Calculated properties

When gaseous ScCp2Br (name: bromobis(cyclopentadienyl)scandium) is calculated with G0W0@ωB97X-D3(BJ)//ωB97X-D3(BJ) (remark: not checked against measurements), the binding energy of occupied level 7 (counted from the highest, with levels of like energy grouped) is 13.1 eV, the binding energy of occupied level 8 (counted from the highest, with levels of like energy grouped) is 13.3 eV, the binding energy of occupied level 9 (counted from the highest, with levels of like energy grouped) is 13.9 eV, the binding energy of occupied level 10 (counted from the highest, with levels of like energy grouped) is 14.0 eV, the binding energy of occupied level 11 (counted from the highest, with levels of like energy grouped) is 17.7 eV and the binding energy of occupied level 12 (counted from the highest, with levels of like energy grouped) is 18.2 eV.

When gaseous Mo(Me-amd)2 (name: bis(N,N'-dimethylacetamidinato)molybdenum) is calculated with G0W0@ωB97X-D3(BJ)//ωB97X-D3(BJ) (remark: not checked against measurements), the binding energy of occupied level 7 (counted from the highest, with levels of like energy grouped) is 8.5 eV, the binding energy of occupied level 8 (counted from the highest, with levels of like energy grouped) is 9.2 eV, the binding energy of occupied level 9 (counted from the highest, with levels of like energy grouped) is 10.0 eV, the binding energy of occupied level 10 (counted from the highest, with levels of like energy grouped) is 10.3 eV, the binding energy of occupied level 11 (counted from the highest, with levels of like energy grouped) is 10.6 eV and the binding energy of occupied level 12 (counted from the highest, with levels of like energy grouped) is 11.2 eV.

We ran G0W0@ωB97X-D3(BJ)//ωB97X-D3(BJ) on gaseous Co(CO)2(NO)(SMe2) (name: dicarbonyl(dimethyl sulfide)(nitrosyl)cobalt) (remark: not checked against measurements; spin-contaminated) and found that its binding energy of occupied level 7 (counted from the highest, with levels of like energy grouped) is 9.2 eV, its binding energy of occupied level 8 (counted from the highest, with levels of like energy grouped) is 9.4 eV, its binding energy of occupied level 9 (counted from the highest, with levels of like energy grouped) is 10.2 eV, its binding energy of occupied level 10 (counted from the highest, with levels of like energy grouped) is 10.5 eV, its binding energy of occupied level 11 (counted from the highest, with levels of like energy grouped) is 12.4 eV and its binding energy of occupied level 12 (counted from the highest, with levels of like energy grouped) is 12.5 eV.

We ran G0W0@ωB97X-D3(BJ)//ωB97X-D3(BJ) on gaseous B(NH2)(NHtBu)2 (name: aminobis(tert-butylamino)borane) and found that its binding energy of occupied level 7 (counted from the highest, with levels of like energy grouped) is 12.7 eV, its binding energy of occupied level 8 (counted from the highest, with levels of like energy grouped) is 13.0 eV, its binding energy of occupied level 9 (counted from the highest, with levels of like energy grouped) is 13.3 eV, its binding energy of occupied level 10 (counted from the highest, with levels of like energy grouped) is 13.8 eV, its binding energy of occupied level 11 (counted from the highest, with levels of like energy grouped) is 14.4 eV and its binding energy of occupied level 12 (counted from the highest, with levels of like energy grouped) is 14.9 eV.